Calculated properties

[PBEsol] IrPt (I41/amd, no. 141): Debye temperature from elastic constants = 360.4 K